the reaction Ru(dmbd)(CO)3* → Ru(CO)3* + dmbd* on Ru(0001) precovered with 7.5 H per nm² (1.59 nm² cell, dmbd: 2,3-dimethylbutadiene) was studied in rev-vdW-DF2 (remark: DFT didn't follow the whole path), where its TS Ru···C distance (bond cleavage) equals 2.16 Å, its transition-state imaginary-mode wavenumber with immobile slab atoms, sign dropped equals 80 cm⁻¹, its net atomic Bader charges summed over the adsorbate in the transition state equals -1.38 e and its ZPVE correction to the forward barrier height equals -0.07 eV.
substitutional Nb on the W site with an adjacent H adatom in freestanding single-layer 2H-WSe2 was studied in r²SCAN+rVV10 (remark: the same atoms are lower as another defect; a lower bound, as the guest's own compounds aren't counted; not checked against measurements), where its E_f(X⁰) under W-rich conditions (μ_Nb from bulk bcc Nb, μ_H from gas-phase H2) equals -0.41 eV and its E_f(X⁰) under Se-rich conditions (μ_Nb from bulk bcc Nb, μ_H from gas-phase H2) equals -2.03 eV.